{"compound": "BClBrI", "space_group": "P21/m", "system": "at 1 GPa", "method": "HSE06+D3", "longest distance from B to its first shell of neighbours [Å]": 2.105, "change in volume [%]": -15.29}
{"compound": "Fe1 Mn2 Ni9", "space_group": "P-3m1, no. 164", "method": "DFT (PBEsol)", "volume [Å³/atom]": 10.7}